First-principles data

PET-OMAD-S (machine-learned potential) gives Zn3VN3 (P63/mmc, hexagonal) a lowest optical phonon at the zone centre (negative if imaginary) of 83.68 cm⁻¹. DFT-PBE gives cubic Laves phase CaPd2 (under 6 GPa pressure) a lowest optical phonon at the zone centre (negative if imaginary) of 65.11 cm⁻¹. PBE+D3(BJ) predicts that PbO (lead(II) oxide) (P4/nmm, tetragonal) (constrained to the SnO lattice) has a lowest optical phonon at the zone centre (negative if imaginary) of 93.37 cm⁻¹. DFT-PBEsol gives HgCdSTe (P3m1, trigonal) (uniaxial strain ∥ [11-20]: -0.75%) a lowest optical phonon at the zone centre (negative if imaginary) of 22.56 cm⁻¹. MEAM (force field) gives L10 PtNi (P4/mmm, tetragonal) (under 4 GPa pressure) a lowest optical phonon at the zone centre (negative if imaginary) of 191.4 cm⁻¹. DFT-PBE predicts that Ba2ScTaO6 (P4/mmm, tetragonal) (biaxially strained by -3.6% in the (001) plane, cell otherwise fixed) has a lowest optical phonon at the zone centre (negative if imaginary) of 95.14 cm⁻¹. CHGNet 0.3.0 (machine-learned potential) predicts that a nanosheet of WSSe (biaxial strain ε∥ = -0.8%) has a lowest optical phonon at the zone centre (negative if imaginary) of 156.2 cm⁻¹. PBEsol+D3(BJ) gives HgZn3S2Se2 (Pmm2, orthorhombic) a lowest optical phonon at the zone centre (negative if imaginary) of 19.14 cm⁻¹.